DFT results

La2AsTe in P63/mmc
functional: r²SCAN
density of states within about 0.2 eV of the Fermi energy: 0.522 states/eV per atom
G$_{VRH}$: 34.57 GPa
E$_{VRH}$: 87.60 GPa
elastic stiffness coefficient c$_{11}$: 96.62 GPa
elastic stiffness coefficient c$_{12}$: 39.61 GPa
elastic stiffness coefficient c$_{13}$: 46.70 GPa

tetragonal MnCu$_{3}$Te$_{4}$ in P$\bar{4}$2m, fixed MnFe$_{3}$Te$_{4}$ cell
functional: LDA
density of states within about 0.2 eV of the Fermi energy: 0.428 states/eV per atom
spin polarization near E$_{F}$: 36.83 %
largest local spin magnetic moment μ$_{spin}$: 2.629 μB
magnetocrystalline anisotropy K per atom (K > 0 for an easy axis): 0.012 meV/atom
magnetocrystalline anisotropy constant K (K > 0 for an easy axis): 0.095 MJ/m³
atomic orbital magnetic moment (most magnetic element): 0.110 μB

monoclinic HFeOSe in Pm, ε$_{biax}$ = -1% in the (010) plane
functional: GGA-PBEsol
density of states within about 0.2 eV of the Fermi energy: 0.478 states/eV per atom
largest local spin magnetic moment μ$_{spin}$: 2.846 μB
strain energy per atom: 0.735 meV/atom
mean in-plane normal stress in the tension-positive convention: -0.774 GPa

hexagonal TaAu$_{2}$ in P6/mmm
functional: HSE
density of states within about 0.2 eV of the Fermi energy: 0.215 states/eV per atom
⟨v$_{F}$⟩: 8.501 10⁵ m/s

VPt in P4/mmm
functional: LDA
density of states within about 0.2 eV of the Fermi energy: 0.694 states/eV per atom
⟨v$_{F}$⟩: 4.615 10⁵ m/s

monoclinic TiSnPtTe$_{6}$ in Cm, ε$_{biax}$ = -2.4% in the (010) plane
functional: LDA
density of states within about 0.2 eV of the Fermi energy: 0.318 states/eV per atom

orthorhombic MnPt$_{7}$ in Cmmm, ε$_{biax}$ = -1.5% in the (001) plane
functional: r²SCAN
density of states within about 0.2 eV of the Fermi energy: 1.048 states/eV per atom
spin polarization near E$_{F}$: 15.11 %
largest local spin magnetic moment μ$_{spin}$: 3.904 μB

orthorhombic TiNbCo$_{5}$Pt in Pmm2
functional: HSE
density of states within about 0.2 eV of the Fermi energy: 0.359 states/eV per atom

Sc4SbTe4 in C2/m, +1% uniaxial strain along [001]
functional: GGA-PBEsol
density of states within about 0.2 eV of the Fermi energy: 0.304 states/eV per atom
strain energy per atom: 0.519 meV/atom
stress along the uniaxial loading direction (positive for tension): 0.610 GPa

tetragonal Ni$_{5}$TlP in P4/mmm
functional: OFR2
density of states within about 0.2 eV of the Fermi energy: 0.249 states/eV per atom

orthorhombic CuZnGa$_{2}$ in Cmcm, ε$_{biax}$ = -3% in the (010) plane
functional: r²SCAN
density of states within about 0.2 eV of the Fermi energy: 0.244 states/eV per atom
strain energy per atom: 14.80 meV/atom
mean in-plane normal stress in the tension-positive convention: -4.807 GPa

trigonal NbSi$_{2}$O$_{6}$ in P$\bar{3}$1m, +1.5% [0001] uniaxial strain
functional: r2SCAN+rVV10
density of states within about 0.2 eV of the Fermi energy: 0.656 states/eV per atom

cubic Fr$_{2}$AgBr$_{6}$ in Fm$\bar{3}$m
functional: mBEEF
density of states within about 0.2 eV of the Fermi energy: 0.471 states/eV per atom

tetragonal Hf$_{5}$Os$_{4}$Co in P4/mmm
functional: PBEsol+SOC
density of states within about 0.2 eV of the Fermi energy: 0.390 states/eV per atom

cubic NbAu$_{2}$ in Fd$\bar{3}$m
functional: GGA-PBEsol
density of states within about 0.2 eV of the Fermi energy: 1.710 states/eV per atom
G$_{VRH}$: 35.22 GPa
E$_{VRH}$: 99.53 GPa
elastic stiffness coefficient c$_{11}$: 249.7 GPa
elastic stiffness coefficient c$_{12}$: 161.4 GPa
elastic stiffness coefficient c$_{44}$: 30.27 GPa

Ni5AlSe2 in I4/mmm, +2.25% biaxial strain in the (001) plane, other dimensions held
functional: rev-vdW-DF2
density of states within about 0.2 eV of the Fermi energy: 0.605 states/eV per atom
strain energy per atom: 6.979 meV/atom
mean in-plane normal stress in the tension-positive convention: 3.307 GPa